Simulation summary

We ran PBE+D3(BJ) on Ga$_{2}$S$_{2}$Se (P$\bar{3}$m1, No. 164) (constrained to the Al$_{2}$S$_{2}$Se lattice) and found that its mean distance to the nearest neighbour is 2.313 Å and its mean distance from the Ga site to its 4 nearest neighbours is 2.329 Å.

When Pb$_{2}$ZrTiO$_{6}$ (PZT 50/50) (Pmm2, No. 25) (-2.25% biaxial strain in (100), no Poisson relaxation) is calculated with PBE, the mean distance to the nearest neighbour is 2.053 Å, the shortest distance from Pb to its first shell of neighbours is 2.398 Å and the longest distance from Pb to its first shell of neighbours is 2.629 Å.

We ran PBEsol on Pb$_{2}$AlTaO$_{6}$ (Fm$\bar{3}$m, No. 225) (constrained to the Ba$_{2}$AlTaO$_{6}$ lattice) and found that its mean distance to the nearest neighbour is 2.143 Å and its mean distance from the Pb site to its 12 nearest neighbours is 2.817 Å.

We ran PBEsol on BiPTa$_{2}$O$_{4}$Te$_{4}$ (Cm, No. 8) (constrained to the BiPTa$_{2}$O$_{4}$Se$_{4}$ lattice) and found that its mean distance to the nearest neighbour is 2.194 Å and its mean distance from the Te site to its first shell of neighbours is 2.685 Å.

When MnCoPd$_{3}$Ni$_{3}$ (P$\bar{4}$m2, No. 115) (+3% biaxial strain in (100), no Poisson relaxation) is calculated with PBEsol, the mean distance to the nearest neighbour is 2.621 Å, the shortest distance from Mn to its first shell of neighbours is 2.623 Å and the longest distance from Mn to its first shell of neighbours is 2.673 Å.

When HfMoSi (Pnma, No. 62) (+4.5% biaxial strain in (001), no Poisson relaxation) is calculated with PBEsol, the mean distance to the nearest neighbour is 2.636 Å, the shortest distance from Si to its first shell of neighbours is 2.556 Å and the longest distance from Si to its first shell of neighbours is 2.916 Å.

We ran PBEsol on PbAl$_{2}$ZrO$_{6}$ (Imm2, No. 44) (-4.5% biaxial strain in (010), no Poisson relaxation) and found that its mean distance to the nearest neighbour is 1.914 Å, its shortest distance from Pb to its first shell of neighbours is 2.266 Å and its longest distance from Pb to its first shell of neighbours is 2.452 Å.

When InSn (P6$_{3}$/mmc, No. 194) (+1% biaxial strain in (11$\bar{2}$0), no Poisson relaxation) is calculated with PBEsol, the mean distance to the nearest neighbour is 3.065 Å, the shortest distance from Sn to its first shell of neighbours is 3.065 Å and the longest distance from Sn to its first shell of neighbours is 3.065 Å.

When WMoS2Te2 (P-6m2) (+1.5% shear strain between [11-20] and [0001]) is calculated with PBE+D3(BJ), the mean distance to the nearest neighbour is 2.565 Å, the shortest distance from Te to its first shell of neighbours is 2.688 Å and the longest distance from Te to its first shell of neighbours is 2.691 Å.

When Bi2TiAlO6 (Amm2) ([010] axis strained by +2%, remaining dimensions unchanged) is calculated with PBEsol, the mean distance to the nearest neighbour is 1.956 Å, the shortest distance from O to its first shell of neighbours is 1.870 Å and the longest distance from O to its first shell of neighbours is 2.245 Å.

When SrTiO$_{3}$ (STO) (R3m, No. 160) (constrained to the BaTiO$_{3}$ lattice) is calculated with PBEsol, the mean distance to the nearest neighbour is 2.040 Å and the mean distance from the Sr site to its 12 nearest neighbours is 2.833 Å.

When TiZr2Al (Fm-3m) (on the lattice of HfZr2Al) is calculated with PBE, the mean distance to the nearest neighbour is 3.004 Å and the mean distance from the Ti site to its 8 nearest neighbours is 3.004 Å.

When In4AsPSb2 (Pm) (+2% uniaxial strain along [100], other dimensions held) is calculated with PBE, the mean distance to the nearest neighbour is 2.698 Å, the shortest distance from In to its first shell of neighbours is 2.608 Å and the longest distance from In to its first shell of neighbours is 2.894 Å.

When Mn$_{4}$Bi$_{3}$As (P$\bar{6}$m2, No. 187) (constrained to the Mn$_{4}$Sb$_{3}$As lattice) is calculated with PBE, the mean distance to the nearest neighbour is 2.645 Å and the mean distance from the Bi site to its 6 nearest neighbours is 2.718 Å.

We ran PBE+D3(BJ) on ZrTiS$_{4}$ (P$\bar{3}$m1, No. 164) (applied [0001]–[1$\bar{1}$00] shear of +5.4%) and found that its mean distance to the nearest neighbour is 2.486 Å, its shortest distance from Ti to its first shell of neighbours is 2.441 Å and its longest distance from Ti to its first shell of neighbours is 2.447 Å.

When PdNi (P-3m1) (-3% biaxial strain in the (0001) plane, other dimensions held) is calculated with PBEsol, the mean distance to the nearest neighbour is 2.472 Å, the shortest distance from Ni to its first shell of neighbours is 2.377 Å and the longest distance from Ni to its first shell of neighbours is 2.571 Å.

We ran r2SCAN on Al$_{2}$TaNbO$_{8}$ (Pnc2, No. 30) (+1.5% biaxial strain in (100), no Poisson relaxation) and found that its mean distance to the nearest neighbour is 1.899 Å, its shortest distance from Al to its first shell of neighbours is 1.889 Å and its longest distance from Al to its first shell of neighbours is 1.962 Å.

When rammelsbergite (nickel diarsenide) (Pnnm, No. 58) (+3.6% strain along the [010] axis, no transverse cell relaxation) is calculated with PBEsol, the mean distance to the nearest neighbour is 2.386 Å, the shortest distance from Ni to its first shell of neighbours is 2.386 Å and the longest distance from Ni to its first shell of neighbours is 2.389 Å.

When Y3Sc2InN6 (Pm) (+5.4% shear strain between [100] and [010]) is calculated with PBEsol, the mean distance to the nearest neighbour is 2.272 Å, the shortest distance from Sc to its first shell of neighbours is 2.229 Å and the longest distance from Sc to its first shell of neighbours is 2.385 Å.

We ran PBEsol on Cd3SeTe2 (Cm) (+1% uniaxial strain along [001], other dimensions held) and found that its mean distance to the nearest neighbour is 2.733 Å, its shortest distance from Se to its first shell of neighbours is 2.650 Å and its longest distance from Se to its first shell of neighbours is 2.684 Å.

When EuAu$_{2}$Sn (Fm$\bar{3}$m, No. 225) (+2.4% biaxial strain in (110), no Poisson relaxation) is calculated with PBEsol, the mean distance to the nearest neighbour is 3.059 Å, the shortest distance from Eu to its first shell of neighbours is 3.088 Å and the longest distance from Eu to its first shell of neighbours is 3.098 Å.

When AuCl (I41/amd) is calculated with PBEsol (remark: doubtful), the mean distance to the nearest neighbour is 2.312 Å.

When Si3GeO8 (C2) (+1.12% shear strain between [010] and [001]) is calculated with PBEsol, the mean distance to the nearest neighbour is 1.633 Å, the shortest distance from Si to its first shell of neighbours is 1.618 Å and the longest distance from Si to its first shell of neighbours is 1.632 Å.

We ran PBE+D3(BJ) on CuYTe$_{2}$ (P$\bar{4}$m2, No. 115) (constrained to the CuBiTe$_{2}$ lattice) and found that its mean distance to the nearest neighbour is 2.863 Å and its mean distance from the Y site to its 4 nearest neighbours is 2.863 Å.